First-principles data

At the r2SCAN level, a tungsten mononitride/AlGaN<sub>2</sub> (10-10) Schottky contact shows an interfacial energy of 0.53 J m⁻².

At the r2SCAN+rVV10 with HSE06 band edges level, tantalum nitride (11-20) (P-6m2) on ScAl<sub>3</sub>N<sub>4</sub> (010) [wurtzite (11-20)] (remark: this method failed a lab check: a barrier's change between two metals on one substrate) shows an n-type Schottky barrier of 2.35 eV and a p-type Schottky barrier of 2.69 eV.

According to r2SCAN, a rhenium/AlGaN<sub>2</sub> (000-1) Schottky contact has an interfacial energy of 2.05 J m⁻².

At the r2SCAN with HSE06 band edges level, a LaRh<sub>3</sub>/6H-SiC (0001) Schottky contact (remark: this method failed its lab check) shows an n-type Schottky barrier of 1.41 eV and a p-type Schottky barrier of 1.50 eV.

According to r2SCAN+rVV10 with HSE06 band edges, ZrSSe on HfS2 (remark: this method failed a lab check: barrier for holes) has a valence band offset E<sub>v</sub>(HfS<sub>2</sub>) − E<sub>v</sub>(ZrSSe) of -0.553 eV.

According to r2SCAN+rVV10 with HSE06 band edges, F-43m CuI(100) on I-42d CuAlTe2(001), fit 3 (remark: not checked against measurements) has a valence band offset E<sub>v</sub>(CuI) − E<sub>v</sub>(CuAlTe<sub>2</sub>) of 0.00 eV and a conduction band offset E<sub>c</sub>(CuI) − E<sub>c</sub>(CuAlTe<sub>2</sub>) of 0.45 eV.

At the r2SCAN+rVV10 level, yttrium (0001)/fluorite-structured calcium fluoride (111) shows a separation between the metal and substrate slabs of 2.30 Å.

At the r2SCAN+rVV10 level, TiAlN<sub>2</sub> (001) [rock salt (100)] on silver gallium sulfide (101) (remark: this method failed a lab check: work of separation) shows a work of separation W<sub>sep</sub> of 1.54 J m⁻².

According to r2SCAN with HSE06 band edges, an yttrium/indium phosphide (110) Schottky contact (remark: this method failed a lab check: a barrier's change between two contacts on one III–V crystal; this method failed a lab check: a barrier's change between two nitrides or other such compounds on Si or Ge) has an n-type Schottky barrier of -0.18 eV and a p-type Schottky barrier of 1.52 eV.

At the HSE06 + spin-orbit coupling level, the InAlAs (In fraction 0.1875)–AlAsSb (Sb fraction 0.25) heterointerface, strained to GaAs (001) shows a conduction band offset E<sub>c</sub>(AlAs<sub>0.75</sub>Sb<sub>0.25</sub>) − E<sub>c</sub>(In<sub>0.1875</sub>Al<sub>0.8125</sub>As) of -0.115 eV, a valence band offset E<sub>v</sub>(In<sub>0.1875</sub>Al<sub>0.8125</sub>As) − E<sub>v</sub>(AlAs<sub>0.75</sub>Sb<sub>0.25</sub>) of -0.328 eV, a calculated bandgap of In<sub>0.1875</sub>Al<sub>0.8125</sub>As of 1.848 eV and a calculated bandgap of AlAs<sub>0.75</sub>Sb<sub>0.25</sub> of 1.406 eV.

According to r2SCAN+rVV10, palladium (111)/antifluorite-structured sodium oxide (111) has a separation between the metal and substrate slabs of 2.60 Å.

At the r2SCAN+rVV10 level, the palladium disulfide/cadmium iodide vdW heterojunction shows an E<sub>b</sub> of 11.71 meV/Å², a separation between the two sheets of 3.504 Å and an interface dipole of 0.07 eV.